crystal; system; functional; remark; I_IR per cell (E ⊥ surface) [km/mol]
SiO2 (amorphous, surface OH: 4.1 nm⁻²); "band of the bend of OH bonded to Si (mixed with the Si-O stretch of OH bonded to Si; motion of the slab's own bonds; the lower in wavenumber of 2 such; one mode per cell) at the reacting site before the step O-H* + SiCl4 → O-SiCl3* + HCl, computational cell 1.5 nm² in area"; r2SCAN+rVV10; "not checked against measurements; one small patch, and a learned potential made the glass; less sure, as it couples to atoms that were held"; 20
otherwise H-covered Si(001)-2×1; band of the antisymmetric deformation of SiH3 bonded to Ge (2 modes per cell) at the reacting site after the step SiH4(g) → SiH3* + H* (at the two atoms of one dimer (bare Ge and bare Ge)), 2.4 nm² cell; PBEsol; "not checked against measurements; the product may have lower forms"; 1.3